Simulation summary

1. zinc-blende ZnSe (space group F-43m): PBEsol (remark: doubtful) total (electronic + ionic) dielectric constant 10; vs lab value: static permittivity = 9.1 (clamped)